DFT results

| compound | space group | case | method | remark | mean electron mass [electron masses] |
|---|---|---|---|---|---|
| AlB$_3$N$_4$ | Cm | - | GFN1-xTB (tight binding) | doubtful: it relaxed to a cell whose proportions differ from the given one's by over 8% | 0.44 |
| MgZnS$_2$ | Pmc2$_1$ | -2.4% strain applied along the [010] axis | MS2 | - | 0.24 |